Computed values

Calculations on Na5LiBi2O8 [Cmmm] with HLE16 yield an electron effective mass of 0.90 electron masses. Calculations on SbAsSSe₂ [Cm, #8] with LDA (VWN) (remark: doubtful: the gap is so narrow that the bands may be inverted) yield an electron effective mass of 0.16 electron masses.